| compound | space group | system | method | remark | result |
|---|---|---|---|---|---|
| a-SiO₂ (4.1 OH/nm²) | - | reaction Mo(CO)6 → Mo(CO)5* + CO at a full inhibitor layer of HCOOH (bound by HCOOH + OH* → CHO2* + H2O; 4.1 per nm²), 1.45 nm² supercell, gas pressure 10 Pa | transition-state theory on ωB97M-V//r2SCAN+rVV10 | not checked against measurements; an unconfirmed saddle; one patch of a glass that a learned potential made; the separated products may be too high; the slab has a lower form; with estimated vibrations | log10(r_net / s⁻¹) per site at 150 °C, competing reactions neglected -9.5; log10(r_net / s⁻¹) per site at 250 °C, competing reactions neglected -7.6; log10(r_net / s⁻¹) per site at 350 °C, competing reactions neglected -6.3 |
| InGaZnO₄ | P2/m, #10 | Ag on the Ga site (Ag_Ga), ordered cations, ground-state configuration in each charge state | DD-r2SCAN | not checked against measurements | (0/-) level relative to the valence band maximum 1.94 eV; dε(0/-1)/dP, referenced to the VBM 13 meV/GPa; pressure coefficient of the (0/-1) transition level relative to the conduction band, as depth below the CBM 10 meV/GPa |
| clean ruthenium (0001) surface | - | reaction Ru(tmm)(CO)3 → Ru(tmm)(CO)2* + CO* (Ru(tmm)(CO)3 = tricarbonyl(trimethylenemethane)ruthenium) at a full inhibitor layer of 3-hexyne (bound by hexyne → C6H9* + ½ H2; 3.2 per nm²), 1.57 nm² supercell, gas pressure 10 Pa | transition-state theory on optB88-vdW//r2SCAN+rVV10 | not checked against measurements; with estimated vibrations | log10 of the forward rate constant from the adsorbed state (s⁻¹) at 250 °C -5.2 |
| bare Mo(110) | - | reaction Si(NCO)4 → Si(NCO)3* + NCO*, 1.12 nm² cell | RPBE//r2SCAN+rVV10 | not checked against measurements | reaction energy from the separated reactants to the adsorbed products -1.66 eV |